Relaxed structures from a DFT study of these cases:
- MoCl5 adsorbed on a full inhibitor layer of CF3C2H4SH (bound by CF3C2H4SH → C3H4SF3* + ½ H2; 5.6 per nm²) on bare TiN(100)
- the reaction [C3H4F3S]* + MoCl5 → Cl* + [C3H4F3S]MoCl4 at a full inhibitor layer of CF3C2H4SH (bound by CF3C2H4SH → C3H4SF3* + ½ H2; 5.6 per nm²) on bare TiN(100)
- the reaction MoCl5 → MoCl4* + Cl* at a full inhibitor layer of CF3C2H4SH (bound by CF3C2H4SH → C3H4SF3* + ½ H2; 5.6 per nm²) on bare TiN(100)
- MoCl5 adsorbed on a full inhibitor layer of CF3C2H4SH (bound by CF3C2H4SH → C3H4SF3* + ½ H2; 5.6 per nm²), less one molecule per cell, on bare TiN(100)
- the reaction MoCl5 → MoCl4* + Cl* at a full inhibitor layer of CF3C2H4SH (bound by CF3C2H4SH → C3H4SF3* + ½ H2; 5.6 per nm²), less one molecule per cell, on bare TiN(100)
- the reaction [C3H4F3S]* + MoCl5 → Cl* + [C3H4F3S]MoCl4 at a full inhibitor layer of CF3C2H4SH (bound by CF3C2H4SH → C3H4SF3* + ½ H2; 5.6 per nm²), less one molecule per cell, on bare TiN(100)

They can include metastable forms and reference structures, such as a clean host or a free molecule. Learned potentials proposed many of the starting structures, and made any amorphous part.

A slab (C24ClF24H32N80S8Ti80), relaxed in r2SCAN+rVV10 with the first 80 atoms held:
249
Lattice="13.3585 0 0 0 13.3585 0 0 0 30" pbc="T T F"
N 0 0 6
N 6.679 0 6
Ti 4.676 0.668 6
Ti 11.355 0.668 6
N 2.672 1.336 6
N 9.351 1.336 6
Ti 0.668 2.004 6
Ti 7.347 2.004 6
N 5.343 2.672 6
N 12.023 2.672 6
Ti 3.34 3.34 6
Ti 10.019 3.34 6
N 1.336 4.008 6
N 8.015 4.008 6
Ti 6.011 4.676 6
Ti 12.691 4.676 6
N 4.008 5.343 6
N 10.687 5.343 6
Ti 2.004 6.011 6
Ti 8.683 6.011 6
N 0 6.679 6
N 6.679 6.679 6
Ti 4.676 7.347 6
Ti 11.355 7.347 6
N 2.672 8.015 6
N 9.351 8.015 6
Ti 0.668 8.683 6
Ti 7.347 8.683 6
N 5.343 9.351 6
N 12.023 9.351 6
Ti 3.34 10.019 6
Ti 10.019 10.019 6
N 1.336 10.687 6
N 8.015 10.687 6
Ti 6.011 11.355 6
Ti 12.691 11.355 6
N 4.008 12.023 6
N 10.687 12.023 6
Ti 2.004 12.691 6
Ti 8.683 12.691 6
Ti 0 0 8.112
Ti 6.679 0 8.112
N 4.676 0.668 8.112
N 11.355 0.668 8.112
Ti 2.672 1.336 8.112
Ti 9.351 1.336 8.112
N 0.668 2.004 8.112
N 7.347 2.004 8.112
Ti 5.343 2.672 8.112
Ti 12.023 2.672 8.112
N 3.34 3.34 8.112
N 10.019 3.34 8.112
Ti 1.336 4.008 8.112
Ti 8.015 4.008 8.112
N 6.011 4.676 8.112
N 12.691 4.676 8.112
Ti 4.008 5.343 8.112
Ti 10.687 5.343 8.112
N 2.004 6.011 8.112
N 8.683 6.011 8.112
Ti 0 6.679 8.112
Ti 6.679 6.679 8.112
N 4.676 7.347 8.112
N 11.355 7.347 8.112
Ti 2.672 8.015 8.112
Ti 9.351 8.015 8.112
N 0.668 8.683 8.112
N 7.347 8.683 8.112
Ti 5.343 9.351 8.112
Ti 12.023 9.351 8.112
N 3.34 10.019 8.112
N 10.019 10.019 8.112
Ti 1.336 10.687 8.112
Ti 8.015 10.687 8.112
N 6.011 11.355 8.112
N 12.691 11.355 8.112
Ti 4.008 12.023 8.112
Ti 10.687 12.023 8.112
N 2.004 12.691 8.112
N 8.683 12.691 8.112
Ti 4.668 0.684 10.239
Ti 11.338 0.664 10.233
Ti 0.669 2.018 10.234
Ti 7.371 1.986 10.242
Ti 3.334 3.328 10.224
Ti 10.004 3.351 10.231
Ti 5.992 4.665 10.218
Ti 12.669 4.677 10.239
Ti 2.009 6.017 10.216
Ti 8.708 5.978 10.224
N 0 6.683 10.239
N 6.685 6.677 10.237
Ti 4.659 7.347 10.2
Ti 11.351 7.342 10.228
N 9.349 8.008 10.242
Ti 0.684 8.7 10.211
Ti 7.343 8.699 10.229
Ti 3.346 10.037 10.238
Ti 10.04 10.023 10.207
Ti 6.021 11.337 10.227
Ti 12.682 11.376 10.243
Ti 2.009 12.679 10.228
Ti 8.675 12.692 10.239
N 0.002 0.012 10.273
N 2.661 1.332 10.268
N 9.352 1.335 10.269
N 5.352 2.671 10.27
N 12.014 2.671 10.263
N 1.331 4.019 10.267
N 8.001 4 10.268
N 3.995 5.337 10.253
N 10.689 5.344 10.272
N 2.678 8.029 10.26
N 5.34 9.345 10.267
N 12.038 9.354 10.267
N 1.33 10.693 10.268
N 8.025 10.685 10.271
N 4.02 12.031 10.273
N 10.679 12.025 10.283
N 6.67 13.352 10.272
N 5.953 4.748 12.237
Ti 6.673 6.677 12.216
Ti 13.35 6.678 12.229
N 4.69 7.288 12.23
Ti 9.365 7.993 12.238
N 0.707 8.639 12.239
N 10.074 9.955 12.209
N 11.381 0.647 12.291
N 4.637 0.738 12.288
N 7.37 1.935 12.297
N 0.632 2.084 12.284
Ti 12.005 2.695 12.285
N 3.361 3.287 12.272
N 9.99 3.362 12.299
N 1.979 6.087 12.259
N 11.365 7.36 12.344
N 3.314 10.084 12.304
N 6.047 11.275 12.269
N 12.653 11.425 12.307
N 2.035 12.637 12.262
N 8.65 12.726 12.301
Ti 0.01 0.011 12.373
Ti 2.641 1.326 12.376
Ti 5.356 2.698 12.364
Ti 1.354 4.023 12.371
Ti 8.006 3.992 12.372
N 12.701 4.682 12.374
Ti 3.959 5.335 12.354
N 8.66 6.008 12.362
Ti 2.714 8.04 12.362
N 7.352 8.669 12.387
Ti 5.336 9.327 12.385
Ti 12.065 9.369 12.376
Ti 1.316 10.677 12.384
Ti 8.029 10.65 12.382
Ti 4.036 12.032 12.37
Ti 10.649 12.006 12.396
Ti 6.669 13.341 12.38
Ti 9.371 1.318 12.481
Ti 10.671 5.348 12.505
S 1.426 0.441 14.512
S 6.798 3.324 14.476
S 2.726 4.506 14.512
S 4.225 8.426 14.513
S 0.153 9.767 14.514
S 9.43 10.823 14.487
S 5.524 12.518 14.519
S 10.338 1.244 14.723
Cl 10.667 5.334 14.811
H 5.802 5.501 14.878
H 1.579 6.598 14.872
H 4.477 1.266 15.065
H 13.342 2.271 15.16
H 3.134 10.471 15.191
H 12.152 11.63 15.255
C 6.412 4.801 15.464
C 1.958 5.803 15.526
H 8.093 12.575 15.465
C 5.029 0.508 15.632
C 0.778 1.705 15.654
H 7.37 5.276 15.693
C 3.711 9.698 15.708
C 12.893 10.979 15.729
H 8.26 1.703 15.845
H 0.064 4.764 15.77
H 1.598 2.383 15.88
H 9.387 3.05 15.947
C 8.716 11.769 15.856
H 5.946 0.972 16
C 9.297 1.966 16.041
H 0.385 11.589 16.028
H 2.744 6.239 16.143
H 4.622 10.163 16.089
H 6.985 10.539 16.258
C 0.847 5.217 16.383
H 9.553 12.206 16.393
H 3.211 13.023 16.424
H 4.665 4.09 16.525
F 13.014 7.253 16.474
H 1.921 8.765 16.484
H 11.369 9.739 16.641
H 12.695 0.478 16.695
C 5.686 4.407 16.743
C 2.903 9.082 16.84
C 7.908 10.845 16.756
C 4.189 13.342 16.783
C 0.247 1.037 16.915
C 12.295 10.245 16.924
H 8.47 9.944 17.014
H 1.242 4.455 17.055
H 6.197 3.585 17.245
C 0.182 6.261 17.238
F 5.027 6.639 17.181
H 0.974 0.342 17.342
F 3.422 2.162 17.292
H 3.411 8.219 17.268
H 12.979 9.484 17.302
H 4.664 12.496 17.277
C 9.697 1.515 17.436
F 12.441 3.002 17.54
F 2.13 11.213 17.519
H 10.77 1.542 17.582
H 9.355 0.506 17.656
C 5.621 5.54 17.728
F 11.242 12.225 17.718
C 3.971 1.039 17.832
F 6.99 12.742 17.839
C 13.272 2.031 17.997
F 12.547 5.762 17.974
C 2.694 10.059 17.964
F 6.838 5.935 18.136
F 1.055 6.852 18.082
C 11.991 11.15 18.09
C 7.54 11.519 18.052
F 9.458 3.699 18.331
F 5.112 1.427 18.423
F 7.736 2.386 18.433
C 9.093 2.411 18.485
F 1.001 2.66 18.48
F 3.852 10.408 18.554
F 6.647 10.801 18.748
F 13.096 11.654 18.66
F 3.138 0.615 18.793
F 4.909 5.213 18.813
F 8.61 11.717 18.839
F 1.888 9.568 18.912
F 12.661 1.441 19.034
F 11.303 10.503 19.039
F 9.447 2.034 19.719
